First-principles data

CSn3 [P63mc, #186] by PET-MAD-S 1.6 (machine-learned potential) => energy of formation 0.6 eV/atom
Mg2O7SrTi2 [Imm2, #44] by DFT-r2SCAN => mean electron mass 2.14 m_e
cobalt monoboride [Pnma, #62], sheared by +3% between the [001] and [010] axes by DFT-PBEsol (remark: without LO-TO splitting) => top optical phonon 730 cm-1
BiMgRb [P4/nmm, #129], -2.25% equibiaxial strain in (110) by DFT-PBEsol => lowest optical phonon at the zone centre (negative if imaginary) 51.44 cm⁻¹
Pb2Hg2Se3Te [R3m] by DFT-r2SCAN => hole mass (harmonic mean over directions) 0.522 m_e
diindium trioxide [P63/mmc, #194] by SevenNet-l3i5 (machine-learned potential) => lowest optical phonon at the zone centre (negative if imaginary) 64.45 cm⁻¹
Mg2O6ScTa [R3, #146], -0.75% equibiaxial strain in (0001) by DFT-PBEsol => volume 11 Å³/atom
CuPSn [P-62m, #189] by PET-OMAD-S (machine-learned potential) => bulk modulus 90 GPa
CdMg2S5Zn2 [I-4m2, #119] by MS-PBEl => volume 22 Å³/atom
MgPb3S4 [Amm2, #38] by MACE-MPA-0 (machine-learned potential) (remark: without LO-TO splitting) => top optical phonon 297 cm-1
Br2KTl [P4/mmm, #123] by SCAN (remark: doubtful: it includes the strain energy of another functional's geometry) => energy of mixing from KBr and TlBr in the Fm-3m structure -3.540 meV/atom
2H-molybdenum(IV) telluride [P63/mmc, #194], -2% equibiaxial strain in (0001) by BEEF-vdW => energy relative to the unstrained cell 9.695 meV/atom, mean in-plane stress, positive in tension -2.892 GPa
AlAsNSc [R3m, #160] by HISS (remark: doubtful) => computed smallest direct gap 0.241 eV
zinc-blende cadmium monosulfide, +2% [001] uniaxial strain by DFT-r2SCAN => density 4.713 g/cm³, mean distance to the nearest neighbour 2.548 Å, shortest distance from Cd to its first shell of neighbours 2.548 Å, longest distance from Cd to its first shell of neighbours 2.548 Å, mean transverse strain -0.851 %; vs experiment: unstrained CdS (cubic, F-43m): density 4.82 g/cm³
AlSbTi [P4/nmm, #129] by PET-OMat-S (machine-learned potential) => volume 20 Å³/atom
AsGa3Sb2 [P3m1, #156], at 2 gigapascals by HISS+SOC (remark: doubtful) => computed band gap 0.2 eV
KAuSe2 [P4/mbm], -3% biaxial strain in the (100) plane by DFT-PBEsol (remark: doubtful) => mean electronic relative permittivity 8.102, long-wavelength refractive index (mean over directions) 2.846
MnNi3S4 [P-43m, #215] by DFT-PBEsol => density of states within about 0.2 eV of the Fermi level 0.520 states/eV per atom
MoWO4 [P4/mmm] by SevenNet-l3i5 (machine-learned potential) (remark: doubtful: the cell and its end members may not have kept one structure) => energy of mixing from MoO2 and WO2 in the Fm-3m structure -35.54 meV/atom
B6GaMn2 [R-3m, #166] by DFT-r2SCAN => computed band gap 0.0 eV
AuLuPtRh [Pmmm, #47] by DFT-PBEsol => density of states within about 0.2 eV of the Fermi level 0.789 states/eV per atom, mean Fermi velocity 3.334 10⁵ m/s, shear modulus (Hill average) 82.64 GPa, Young's modulus (Hill average) 215.7 GPa, Poisson's ratio (Hill average) 0.305, longitudinal speed of sound in a polycrystal 4.179 km/s
Ag8W [I4/mmm, #139] by DFT-PBEsol (remark: without LO-TO splitting) => top optical phonon 165 cm-1
CHf2O [I41/amd, #141] by SevenNet-l3i5 (machine-learned potential) => energy of formation -1.7 eV/atom
YAlSn [P-6m2] by DFT-r2SCAN => density 5.460 g/cm³, mean distance to the nearest neighbour 2.834 Å, lattice constant a 4.505 Å, lattice constant c 4.060 Å, mean distance from the Y site to its 12 nearest neighbours 3.299 Å